HfZrSe$_{3}$Te (P3m1, #156), +1% biaxial strain in the (0001) plane, other dimensions held by r2SCAN+D3(BJ) => density of electronic states g(E) within roughly 0.2 eV on either side of the Fermi level 0.110 states/eV per atom, E$_{strain}$ 2.017 meV atom⁻¹, average in-plane stress (σ$_{xx}$ + σ$_{yy}$)/2 (tensile > 0) 1.231 GPa